DFT results

At the GGA-PBE level, hexagonal ZrO shows a bulk modulus of 197 GPa.

At the r²SCAN level, CaAl4 (No. 139) shows a bulk modulus of 60 GPa.

According to GGA-PBE, Zr2NiAs2 (No. 194) has a bulk modulus of 138 GPa.

According to GGA-PBE, Ti2Pd3 (No. 63) has a bulk modulus of 156 GPa.

According to r²SCAN, La2Ni3Si5 (No. 72) has a bulk modulus of 127 GPa.

According to r²SCAN, TaNb2C3 (No. 194) has a bulk modulus of 314 GPa.

At the r²SCAN+rVV10 level, K2Ag4Se3 (C2/m) shows a bulk modulus of 36 GPa.

At the r²SCAN level, CdP4 (No. 14) shows a bulk modulus of 64 GPa.